First-principles data

Within r2SCAN+rVV10, KSbTe2 (space group P63/mmc) is found to have a crystallographic density Dx of 4.91 g cm⁻³, an E_hull (compound itself excluded from the hull) of 7 meV/atom and a cohesive energy Ec of 2.79 eV/atom.
YCuS2 (space group P3m1) was studied in r2SCAN meta-GGA, where its crystallographic density Dx equals 4.44 g cm⁻³ and its cohesive energy Ec equals 5.08 eV/atom.
Within DFT (PBE), Y3Si2 (space group P4/mbm) is found to have a crystallographic density Dx of 4.51 g cm⁻³, an E_hull (compound itself excluded from the hull) of 23 meV/atom, a cohesive energy Ec of 5.07 eV/atom and a density of states at the Fermi level of 0.91 per eV per atom.
Within r2SCAN+U, Zn2Fe(PO4)2 (space group P-3) is found to have a crystallographic density Dx of 3.97 g cm⁻³ and an E_hull (compound itself excluded from the hull) of 5 meV/atom.
Within r2SCAN meta-GGA, CsScTe3 (space group Cmcm) is found to have a crystallographic density Dx of 4.80 g cm⁻³, an E_hull (compound itself excluded from the hull) of 61 meV/atom and a cohesive energy Ec of 3.45 eV/atom.
Within r2SCAN meta-GGA, Ti2Nb3Ga3 (space group I4/m) is found to have a crystallographic density Dx of 7.32 g cm⁻³, an E_hull (compound itself excluded from the hull) of 28 meV/atom, a cohesive energy Ec of 5.08 eV/atom and a density of states at the Fermi level of 0.69 per eV per atom.
aluminium phosphate (space group C2221) was studied in r2SCAN+rVV10, where its crystallographic density Dx equals 2.46 g cm⁻³, its E_hull (compound itself excluded from the hull) equals 16 meV/atom and its cohesive energy Ec equals 5.99 eV/atom. Measurements on it find a density of 2.28 g/cm³ (orthorhombic (pseudotetragonal), calculated from X-ray cell).
Y4Ge2C (space group I4/mmm) was studied in r2SCAN meta-GGA, where its crystallographic density Dx equals 5.11 g cm⁻³, its E_hull (compound itself excluded from the hull) equals 35 meV/atom, its cohesive energy Ec equals 5.35 eV/atom and its density of states at the Fermi level equals 0.07 per eV per atom.